With r2SCAN-D4//ωB97X-D3(BJ), we obtain for the gas-phase dissociative electron attachment e⁻ + AuCl(PMe3) → Au(PMe3)⁻ (as loosely held pieces) + Cl (remark: not checked against measurements) an Eth (thermochemical, 0 K) of 3.64 eV.
With B2GP-PLYP-D3(BJ)//ωB97X-D3(BJ), we obtain for the gas-phase dissociative ionization e⁻ + CoCl2(PMe3) → CoCl(PMe3)⁺ + Cl + 2 e⁻ (remark: not checked against measurements) an Eth (thermochemical, 0 K) of 10.50 eV.
With B2GP-PLYP-D3(BJ)//ωB97X-D3(BJ), we obtain for the gas-phase dissociative electron attachment e⁻ + CoMe(CO)4 → Co(CO)4 + CH3⁻ (remark: not checked against measurements; the double hybrid and the other functionals disagree; spin-contaminated) an Eth (thermochemical, 0 K) of 2.94 eV.
Calculations on the gas-phase dissociative electron attachment e⁻ + InMe2(NH2) → InMe(NH2) + CH3⁻ with B2GP-PLYP-D3(BJ)//ωB97X-D3(BJ) (remark: not checked against measurements) yield an Eth (thermochemical, 0 K) of 2.72 eV.
Calculations on the gas-phase dissociative electron attachment e⁻ + TiCl3(NHtBu) → TiCl2(NHtBu)⁻ + Cl with ωB97M-V//ωB97X-D3(BJ) (remark: not checked against measurements) yield an Eth (thermochemical, 0 K) of 2.58 eV.
With B2GP-PLYP-D3(BJ)//ωB97X-D3(BJ), we obtain for the gas-phase ion-pair dissociation e⁻ + SiHBr2I → SiBr2I⁺ + H⁻ + e⁻ (remark: not checked against measurements) an Eth (thermochemical, 0 K) of 10.46 eV.
Calculations on the gas-phase electron-impact dissociative ionization e + C2Cl4 → CCl2⁺ + CCl2 + 2e (parent molecule: tetrachloroethylene) with CCSD(T)//ωB97X-D3(BJ) yield an Eth (thermochemical, 0 K) of 14.08 eV.
With ωB97M-V//ωB97X-D3(BJ), we obtain for the gas-phase dissociative electron attachment e⁻ + GaBr3(PMe3) → GaBr2(PMe3) + Br⁻ (remark: not checked against measurements) an Eth (thermochemical, 0 K) of 0.54 eV.
Calculations on the gas-phase dissociative ionization e⁻ + GeMe3(O2CH) → GeMe3 + O2CH⁺ (rearranged) + 2 e⁻ with ωB97M-V//ωB97X-D3(BJ) (remark: not checked against measurements) yield an Eth (thermochemical, 0 K) of 12.06 eV.
With CCSD(T)//ωB97X-D3(BJ), we obtain for the gas-phase dissociative ionization e⁻ + AlH2(tBu) → AlH(tBu)⁺ + H + 2 e⁻ (remark: not checked against measurements) an Eth (thermochemical, 0 K) of 9.97 eV.
With ωB97M-V//ωB97X-D3(BJ), we obtain for the electron-induced heterolytic dissociation InCl2(OH2) → InCl2⁻ + H2O⁺ in the gas phase (remark: not checked against measurements) an Eth (thermochemical, 0 K) of 9.80 eV.
Calculations on the appearance of Cl⁺ from gaseous WFCl4 under electron impact (co-products: WFCl3 + 2 e⁻) with PBE0-D3(BJ)//ωB97X-D3(BJ) (remark: not checked against measurements) yield an Eth (thermochemical, 0 K) of 16.06 eV.
With r2SCAN-D4//ωB97X-D3(BJ), we obtain for the gas-phase dissociative ionization e⁻ + CoCl2(NH3) → CoCl(NH3) + Cl⁺ + 2 e⁻ (remark: not checked against measurements) an Eth (thermochemical, 0 K) of 16.67 eV.
With B2GP-PLYP-D3(BJ)//ωB97X-D3(BJ), we obtain for the gas-phase dissociative electron attachment e⁻ + AlCl3(OH2) → AlCl3⁻ + H2O (remark: not checked against measurements) an Eth (thermochemical, 0 K) of -0.21 eV.
Calculations on the gas-phase ion-pair dissociation e⁻ + IrCl2Br2 → IrClBr2⁺ + Cl⁻ + e⁻ with r2SCAN-D4//ωB97X-D3(BJ) (remark: not checked against measurements; a ground state's spin is unsure) yield an Eth (thermochemical, 0 K) of 7.82 eV.
With r2SCAN-D4//ωB97X-D3(BJ), we obtain for the gas-phase dissociative electron attachment e⁻ + Al(vinyl)2 → Al(vinyl) + C2H3⁻ (remark: not checked against measurements) an Eth (thermochemical, 0 K) of 1.88 eV.
Calculations on the EI fragmentation Rh(PF3)3 + e⁻ → [PF3]⁺ + Rh(PF3)2 + 2e⁻ (gas phase) with PBE0-D3(BJ)//ωB97X-D3(BJ) (remark: not checked against measurements) yield an Eth (thermochemical, 0 K) of 12.59 eV.
Calculations on the gas-phase dissociative ionization e⁻ + Si(OH)3(OEt) → Si(OH)3 + OEt⁺ (rearranged) + 2 e⁻ with PBE0-D3(BJ)//ωB97X-D3(BJ) (remark: not checked against measurements) yield an Eth (thermochemical, 0 K) of 11.38 eV.
With ωB97M-V//ωB97X-D3(BJ), we obtain for the gas-phase dissociative electron attachment e⁻ + HfCl2(OMe)2 → HfCl2(OMe)⁻ + OCH3 (remark: not checked against measurements) an Eth (thermochemical, 0 K) of 4.28 eV.
Calculations on TaHCl2⁻ formation by electron attachment to gas-phase TaH2Cl2 with loss of a neutral hydrogen atom with B2GP-PLYP-D3(BJ)//ωB97X-D3(BJ) (remark: not checked against measurements; a ground state's spin is unsure) yield an Eth (thermochemical, 0 K) of 1.93 eV.
Calculations on Ti(NH2)⁻ formation by electron attachment to gas-phase TiCl(NH2) with loss of a neutral chlorine atom with PBE0-D3(BJ)//ωB97X-D3(BJ) (remark: not checked against measurements) yield an Eth (thermochemical, 0 K) of 4.44 eV.
With ωB97M-V//ωB97X-D3(BJ), we obtain for the gas-phase dissociative ionization e⁻ + As(OEt)2 → As(OEt) + OEt⁺ (rearranged) + 2 e⁻ (remark: not checked against measurements) an Eth (thermochemical, 0 K) of 9.26 eV.
With CCSD(T)//ωB97X-D3(BJ), we obtain for the gas-phase dissociative electron attachment e⁻ + SiMe2(OSiMe3) → SiMe2 + OSiMe3⁻ (remark: not checked against measurements) an Eth (thermochemical, 0 K) of 1.56 eV.
With PBE0-D3(BJ)//ωB97X-D3(BJ), we obtain for the OAc-loss channel giving rearranged [Rh(NH2)(OAc)]⁻ in gas-phase DEA to Rh(NH2)(OAc)2 (remark: not checked against measurements) an Eth (thermochemical, 0 K) of 1.44 eV.